DFT results

We ran DFT (PBEsol) on Al₃B₂As₅ (R3m) and found that its formation energy is -0.05 eV per atom.

When Cu₂Bi₂O₂SSe (P4mm) (under uniaxial strain of -1.2% in the [001] direction) is calculated with PBEsol+D3(BJ), the volume is 15.6 Å³ per atom.

We ran DFT (PBEsol) on La2AlGe (C2) and found that its density of states within about 0.4 eV of the Fermi level is 0.890 states/eV per atom and its highest zone-centre vibration of the computed cell is 282.6 cm⁻¹.

We ran r2SCAN meta-GGA on Sr₂YAgTe₄ (P2/m) and found that its density is 5.501 g/cm³, its mean distance to the nearest neighbour is 3.156 Å, its lattice constant a is 7.855 Å, its lattice constant b is 4.552 Å, its lattice constant c is 7.919 Å and its β of the conventional cell is 109.8 °.

When Ba₄PbO₅ (I4) is calculated with r2SCAN meta-GGA, the volume is 20.6 Å³ per atom.

We ran MACE-MPA-0+D3(BJ) (machine-learned potential) on LaYMo₂N₆ (Pm) (uniaxially strained by +2.4% along [001], zero transverse strain) and found that its energy relative to the unstrained cell is 3.924 meV/atom and its uniaxial stress, positive in tension is 3.295 GPa.

When ordered LiTe₀.₂₅S₀.₇₅ (P1) is calculated with DFT (PBEsol), the longitudinal speed of sound in a polycrystal is 4.289 km/s, the transverse speed of sound in a polycrystal is 2.272 km/s and the elastic Debye temperature is 281.0 K.

When SnGe₂N₄ (Imma) ((010) plane strained biaxially by +0.5%) is calculated with r2SCANh, the calculated band gap is 1.88 eV.

When GeO₂ (P1) is calculated with HISS, the calculated band gap is 6.93 eV. As measured, GeO2 (rutile, P42/mnm) has a band gap of 4.68 eV.

When Co2TiSi2 (I4/mmm) is calculated with r2SCAN meta-GGA, the lowest optical phonon at the zone centre (negative if imaginary) is 171.7 cm⁻¹.

When TiNiSi (P4/nmm) is calculated with DFT-LDA, the formation energy is -0.84 eV per atom.

When Cs₂RbAsF₆ (Fm3̄m) is calculated with HSE06 hybrid DFT, the lowest optical phonon at the zone centre (negative if imaginary) is -76.75 cm⁻¹.

When Li3Ti3Ir3SnSi2 (Imm2) is calculated with r2SCAN meta-GGA (remark: doubtful), the hole mass (harmonic mean over directions) is 0.824 m_e.

When Mo₃Cu (Pm3̄n) is calculated with HSE06 hybrid DFT, the Poisson's ratio (Hill average) is 0.408, the longitudinal speed of sound in a polycrystal is 5.626 km/s, the transverse speed of sound in a polycrystal is 2.217 km/s and the elastic Debye temperature is 307.1 K.

We ran LC-ωPBE+SOC on PbTe (P63/mmc) (-1.2% biaxial strain in the (11-20) plane) and found that its calculated smallest direct gap is 3.043 eV, its energy relative to the unstrained cell is 2.234 meV/atom and its mean in-plane stress, positive in tension is -0.868 GPa. In experiments on unstrained PbTe (rocksalt, Fm-3m), the smallest direct gap is 0.32 eV (300 K).

When MoAgGa2 (P4/mmm) is calculated with HSE06 hybrid DFT, the calculated band gap is 0.00 eV.

When Sr4ZnIn (P4/mmm) (+1.2% uniaxial strain along [001]) is calculated with SevenNet-0 (machine-learned potential), the volume is 40.2 Å³ per atom.

When Na₂CaCl₄ (Cmmm) is calculated with PET-OMat-S (machine-learned potential), the volume is 27.3 Å³ per atom.

When SnS2 (Fd-3m) is calculated with DFT (PBEsol), the lowest optical phonon at the zone centre (negative if imaginary) is 57.52 cm⁻¹.

We ran r2SCAN meta-GGA on Sc₂RuPd (P4/mmm) and found that its lowest optical phonon at the zone centre (negative if imaginary) is 129.9 cm⁻¹.

We ran DFT (PBEsol) on Sr₃Sc₄O₉ (R3̄m) and found that its bulk modulus is 128 GPa.

When B1 BaTe is calculated with r2SCAN meta-GGA, the lattice constant a is 7.062 Å, the density is 4.995 g/cm³, the mean distance to the nearest neighbour is 3.531 Å and the mean distance from Ba to its 6 nearest neighbours is 3.531 Å. In the lab, it shows a = 7.004 Å (cubic, 298 K) and a density of 5.13 g/cm³ (298 K).

When Ir2Cu5 (C2/m) is calculated with DFT (PBEsol), the calculated band gap is 0.00 eV.

When InB₂N₂P (I4̄m2) is calculated with DFT (PBEsol), the bulk modulus is 189 GPa.

When Y₂In₂SeS₅ (P1) is calculated with r2SCAN meta-GGA, the mean electron effective mass is 0.46 electron masses.

When Ta₄TiW₅ (P4/mmm) is calculated with DFT (PBEsol), the volume is 16.3 Å³ per atom.

When Sn2S (P63/mmc) is calculated with r2SCAN meta-GGA, the density is 6.103 g/cm³, the mean distance to the nearest neighbour is 2.829 Å, the lattice constant a is 3.549 Å, the lattice constant c is 13.44 Å and the mean distance from the Sn site to its 3 nearest neighbours is 2.829 Å.

We ran HSE06 hybrid DFT on SrZnIn₂Sn (I4mm) and found that its density of states within about 0.2 eV of the Fermi level is 0.232 states/eV per atom.

When Al₃P₂As (Imm2) is calculated with HSE06 hybrid DFT, the calculated band gap is 2.17 eV.

We ran HSE06 hybrid DFT on HfTaNi₄Si₄ (Cmmm) (10 GPa) and found that its calculated band gap is 0.00 eV.

We ran WC+SOC on Y₃Sb₂Se (P3̄m1) and found that its density of states within about 0.2 eV of the Fermi level is 0.312 states/eV per atom.

We ran HSE06 hybrid DFT on Zr₂PtAu (P4/mmm) and found that its calculated band gap is 0.00 eV.